First-principles data

1. Mg4SiGeO8 in F-43m: WC electron effective mass m* 0.36 m0
2. LaAlWO6 in P312: GGA-PBEsol electron effective mass m* 1.17 m0
3. SrCaAl2Si2O8F2 in C2: LDA electron effective mass m* 0.45 m0
4. Na2MgSnSe4 in I-4: r²SCAN electron effective mass m* 0.31 m0